Calculations on atomic N adsorbed on α-cristobalite SiO2(101) with 4.9 single silanols per nm² (coverage 0.61 per nm², reacted: NH (with H from the surface, on O)) with RPBE-D3//r²SCAN+rVV10 (remark: the same calculation in r2SCAN+rVV10 missed its lab check; other products may be lower) yield an adsorption energy of the reacted state relative to the gas-phase molecule (negative if exothermic) of -1.89 eV.
With r2SCAN meta-GGA, we obtain for an O vacancy with added H near the interface of amorphous SiO2 on amorphous InGaZnO4 (5.6 Å into the amorphous SiO2 from interface 1) (remark: one site in one model; a metastable level in HSE06; the passivant doesn't stay bonded at the defect; its depth differs with its charge; the same calculation in HSE06 missed its lab check) a +2/+1 CTL referenced to the VBM of amorphous InGaZnO4 of 0.14 eV.